DFT results

- Sr$_2$CuF$_6$ (space group Cmce, #64): the RPA on the spins' coupling (on r²SCAN+U's orbitals) (remark: too small to rank the orders) RPA energy difference ΔE = E(AFM) − E(FM) 0.0 meV per magnetic atom